Computed values

Calculations on SiH3SiH2 adsorbed on Ru/Si-terminated CsCl-type RuSi(110) precovered with 3.1 PF3 per nm² (supercell area of 0.97 nm²) with rev-vdW-DF2 (remark: an adsorbate has partly split) yield a shortest interfacial Si–Ru bond, adsorbate Si to surface Ru of 2.39 Å, a nearest-neighbour distance from adsorbate Si to surface Si of 2.92 Å, a shortest interfacial H–Ru bond, adsorbate H to surface Ru of 1.76 Å, a largest Si-H bond length inside the adsorbate of 1.69 Å and a Si-Si bond length of the adsorbed species of 2.86 Å. With rev-vdW-DF2, we obtain for SiH₃ adsorbed on F-precovered Ru(0001) with 11.8 F atoms per nm² (supercell area of 1.02 nm²) (remark: an adsorbed state may be short-lived) a shortest interfacial Si–Ru bond, adsorbate Si to surface Ru of 2.40 Å, a shortest interfacial H–Ru bond, adsorbate H to surface Ru of 1.77 Å and a largest Si-H bond length inside the adsorbate of 1.65 Å.